{"compound": "Cu3TiTe4", "space_group": "P-43m, #215", "method": "r2SCAN meta-GGA", "modulus of elasticity in shear [GPa]": 14, "E-modulus [GPa]": 36}
{"compound": "Sr2Sc2Ge2O", "space_group": "I4/mmm", "method": "r2SCAN meta-GGA", "modulus of elasticity in shear [GPa]": 49, "E-modulus [GPa]": 115}
{"compound": "Cu2InS3", "space_group": "Cc", "method": "r2SCAN meta-GGA", "modulus of elasticity in shear [GPa]": 25, "E-modulus [GPa]": 68}
{"compound": "Ta3Mo", "space_group": "Immm", "method": "r2SCAN meta-GGA", "modulus of elasticity in shear [GPa]": 72, "E-modulus [GPa]": 194}
{"compound": "ScCoGa5", "space_group": "P4/mmm", "method": "r2SCAN meta-GGA", "modulus of elasticity in shear [GPa]": 60, "E-modulus [GPa]": 151}
{"compound": "Ag2Cu2TiS4", "space_group": "I-42m", "method": "r²SCAN+rVV10", "modulus of elasticity in shear [GPa]": 21, "E-modulus [GPa]": 57}
{"compound": "NaMg2F5", "space_group": "Cmcm, #63", "method": "r2SCAN meta-GGA", "modulus of elasticity in shear [GPa]": 27, "E-modulus [GPa]": 73}
{"compound": "Ba4In2Te2S5", "space_group": "P4/mbm, #127", "method": "r²SCAN+rVV10", "modulus of elasticity in shear [GPa]": 22, "E-modulus [GPa]": 55}
{"compound": "TaNbCo", "space_group": "Fmmm, #69", "method": "r2SCAN meta-GGA", "modulus of elasticity in shear [GPa]": 73, "E-modulus [GPa]": 199}
{"compound": "Sr2Ti3O8", "space_group": "Pmmn, #59", "method": "r2SCAN meta-GGA", "modulus of elasticity in shear [GPa]": 74, "E-modulus [GPa]": 185}
{"compound": "Ca4Y2Al7Cr2SiO24", "space_group": "P1, #1", "method": "r²SCAN+U", "modulus of elasticity in shear [GPa]": 97, "E-modulus [GPa]": 243}
{"compound": "Na2ZnSiTe4", "space_group": "I-42m", "method": "r²SCAN+rVV10", "modulus of elasticity in shear [GPa]": 11, "E-modulus [GPa]": 29}
{"compound": "Y4Te7", "space_group": "P-42m, #111", "method": "r²SCAN+rVV10", "modulus of elasticity in shear [GPa]": 33, "E-modulus [GPa]": 83}
{"compound": "α-PbO2-type titanium dioxide", "method": "r2SCAN meta-GGA", "modulus of elasticity in shear [GPa]": 94, "E-modulus [GPa]": 248, "measured": "TiO2 (rutile, P42/mnm): shear modulus 108.1 GPa; TiO2 (tetragonal): Young's modulus 280 GPa"}
{"compound": "WFe22B6", "space_group": "F-43m, #216", "method": "r2SCAN meta-GGA", "modulus of elasticity in shear [GPa]": 95, "E-modulus [GPa]": 243}
{"compound": "Cs3Bi7Se12", "space_group": "Cm, #8", "method": "r2SCAN meta-GGA", "modulus of elasticity in shear [GPa]": 16, "E-modulus [GPa]": 40}